| Formula | Space group | Theory | Single-crystal elastic constant C11 [GPa] | Single-crystal elastic constant C12 [GPa] | Single-crystal elastic constant C13 [GPa] | Single-crystal elastic constant C22 [GPa] | Single-crystal elastic constant C23 [GPa] | Single-crystal elastic constant C33 [GPa] |
|---|---|---|---|---|---|---|---|---|
| La2Ru2Si2C | C2/m | DFT-r2SCAN | 229 | 73.7 | 44.4 | 205 | 85.3 | 150 |